Computed values

Within DFT (r2SCAN), the Er$_3$Si$_5$/Si (111) interface, with segregated Bi is found to have a specific interfacial energy of 0.81 J m⁻².
the FeB$_4$/6H-SiC (000$\bar{1}$) interface was studied in DFT (r2SCAN), where its specific interfacial energy equals 2.10 J m⁻².
the NbGa$_3$/Ge (111) interface was studied in DFT (r2SCAN), where its specific interfacial energy equals 1.05 J m⁻².
the IrSn$_2$/InGaAs$_2$ (110) interface was studied in DFT (r2SCAN), where its specific interfacial energy equals 0.78 J m⁻².
the Hf$_2$Au/diamond (110) interface was studied in DFT (r2SCAN), where its specific interfacial energy equals 2.75 J m⁻².
Within DFT (r2SCAN), the PdGa/c-BN (001) interface is found to have a specific interfacial energy of 4.67 J m⁻².
Within DFT (r2SCAN), the AuIn$_2$/Ge (110) interface is found to have a specific interfacial energy of 0.76 J m⁻².
the RhSi/CdSe (0001) interface was studied in DFT (r2SCAN), where its specific interfacial energy equals 1.30 J m⁻².